Computed values

## bavsiite (BaO7Si2V)
r2SCAN+U results
net magnetic moment μ: 0.00 μB per atom

## In2AlN3 (Cm)
DFT (r2SCAN) results
net magnetic moment μ: 0.00 μB per atom